Task: estimate the transition-state theory with Eckart tunneling on r²SCAN-D4//ωB97X-D3(BJ) (ωB97X-V for some structures) result for the gas-phase reaction WCl5 + SiH3NHSiH3 → W(N(SiH3)2)Cl4 + HCl (second reactant: a molecular model of an imide bridge; surface modeled: silicon nitride) (remark: not checked against measurements; strong spin-orbit coupling is left out).
Answer: base-10 logarithm of the limiting high-pressure rate constant k∞ in cm³ molecule⁻¹ s⁻¹ at 100 °C -19.1, base-10 logarithm of the limiting high-pressure rate constant k∞ in cm³ molecule⁻¹ s⁻¹ at 200 °C -18.4, base-10 logarithm of the limiting high-pressure rate constant k∞ in cm³ molecule⁻¹ s⁻¹ at 300 °C -17.8 and base-10 logarithm of the limiting high-pressure rate constant k∞ in cm³ molecule⁻¹ s⁻¹ at 400 °C -17.3

Task: estimate the RPBE on rescaled PBEsol geometries result for the crystal surface cut parallel to the (9 9 -2) plane of Ta (space group Im-3m) (unreconstructed, vicinal to (110)) (remark: not checked against measurements).
Answer: work function 4.3 eV

Task: estimate the PBE0-D3(BJ)//ωB97X-D3(BJ) result for gaseous MnMe (name: methylmanganese) (remark: a ground state's spin is unsure).
Answer: IP_vert 6.66 eV

Q: What does ωB97M-V/SMD//B3LYP-D4 give for transition state 1 of the Si(OH)2F-NHSiH3 + HF2⁻ reaction in water (Si-N cleavage, silicon nitride cluster model) (3 further explicit waters, etchant at 1 mol/L, associative path; at this point: Si-F forms and H transfer)?
A: The WBI of the Si–N bond to the leaving group is 0.79, the net atomic charge of the silicon centre from intrinsic atomic orbitals is 1.92 e, the leaving N atom charge (IAO) is -1.20 e and the Si-F Wiberg bond order (forming bond) is 0.14.